Computed values

Compound & Space group & Functional & Average Born effective charge of Pd [e] & Maximum principal refractive index n$_{max}$ \\
\hline
PdPtGe2Se2 & P21 & derived from perturbation theory for the dielectric response (r2SCAN) & -2.06 & 4.79 \\